First-principles data

Task: estimate the r2SCAN+rVV10 result for polar orthorhombic (Pca21) ZrO2 with Ce on 6.25% of the cation sites ((111) film at +3% biaxial strain, one quasi-random Zr30Ce2O64 cell, uniform polarization reversal with the polar and spacer layers swapping roles) (remark: not checked against measurements).
Answer: polarization switching barrier 8.6 meV per formula unit, energy of the polarization-reversed state with respect to the starting state, for a fixed dopant arrangement 0.0 meV per formula unit, spontaneous polarisation along c, taken as half the switched charge 39.9 μC/cm2 and out-of-plane spontaneous polarisation 22.4 μC/cm2

Task: estimate the PBE0-D3(BJ) result for the gas-phase reaction BCl2Br → BClBr + Cl.
Answer: interatomic distance from boron to the chlorine atom of the leaving ligand in the reactant 1.735 Å, total Wiberg-Mayer bond order to the dissociating ligand 1.22, reciprocal of the compliance constant of the bond that breaks 364 N/m, q_Bader(leaving ligand) in the reactant -0.69 e and electronic dissociation energy with fragments kept at their geometries in the reactant 496 kJ mol⁻¹

Q: What does rev-vdW-DF2//r2SCAN+rVV10 give for the etch step (*Ge)2(*SiH)GeH + HF(g) → (*Ge)2(*SiH)GeF + H2(g) (HF replacing H) on Si0.5Ge0.5(100)-(2×1), with one H on each dimer atom (1.22 nm² cell) (remark: r2SCAN+rVV10 missed its lab check on barriers; a lower path may exist; one random arrangement of the alloy)?
A: The activation energy from the adsorbed state is 1.33 eV, the transition-state energy relative to the separated reactants is 1.13 eV, the reverse reaction barrier with the products still adsorbed is 1.59 eV and the overall energy barrier, desorption included (largest energy rise from any state to any later state) is 1.33 eV.

Task: estimate the rev-vdW-DF2//r2SCAN+rVV10 result for the reaction H2S(g) → S(surface) + H2(g) on aluminum (111) surface, bare before adsorption, with 1.2 × 10¹⁴ S atoms/cm² adsorbed (lateral cell area of 0.83 nm²) (remark: r2SCAN+rVV10 missed its lab check).
Answer: avg. reaction energy, zero to current coverage -1.84 eV